DFT results

GeSnO3 (space group Amm2) by PET-OMat-S (machine-learned potential) -> lowest optical phonon frequency at Γ (imaginary shown as negative) -218.8 cm^-1
NiAl2 (space group P-3m1), +1.5% biaxial strain in the (0001) plane by DFT-r2SCAN -> lowest optical phonon frequency at Γ (imaginary shown as negative) 174.5 cm^-1
ordered In0.5Ga0.5Se (space group R3m) by optB88-vdW -> lowest optical phonon frequency at Γ (imaginary shown as negative) 43.58 cm^-1
YBaCuCrO5 (space group P4mm) by PET-OMat-S (machine-learned potential) -> lowest optical phonon frequency at Γ (imaginary shown as negative) 82.16 cm^-1